Crystal, Space group, System, Method, Remark, Result
Pd19Tl5, Pmmm, -, r2SCAN meta-GGA, -, net magnetic moment 0.00 μB per atom
MgZn₃(SeH)Se₃Cl, "P2₁/m, monoclinic", (001) face, r2SCAN+rVV10, -, semilocal ionisation energy 6.18 eV; semilocal electron affinity 3.75 eV
RbYHf2O6, P-31m, -, r2SCAN+rVV10, -, density 5.50 g/cm³; energy above competing phases 170 meV/atom; cohesive energy 6.97 eV/atom
HgPt₄Te₃, "R-3m, rhombohedral", -, r2SCAN meta-GGA, with spin-orbit coupling, energy above competing phases 87 meV/atom
Ca₂Sc₃Ge₄, "Pnma, orthorhombic", -, r2SCAN meta-GGA, -, net magnetic moment 0.00 μB per atom
BiCuO₂, "P2₁/m, monoclinic", -, optB86b-vdW, -, net magnetic moment 0.00 μB per atom
chalcopyrite MgGeAs₂, -, -, HSE06 with spin-orbit coupling, -, calculated band gap 1.45 eV
rhombohedral BS, -, -, "the RPA on parting layers (on PBEsol's orbitals, with rev-vdW-DF2's spacing and relaxation)", -, exfoliation energy by the RPA 14.3 meV/Å²